formula  system  theory  shortest bond between an Ir atom of the adsorbate and an Ir atom of the surface [angstrom]  length of the longest Ir-C bond within the adsorbed species [angstrom]  length of the longest C-C bond within the adsorbed species [angstrom]
Ir(cod) adsorbed on Ir(211)  cod: 1,5-cyclooctadiene  rev-vdW-DF2  2.63  2.21  1.54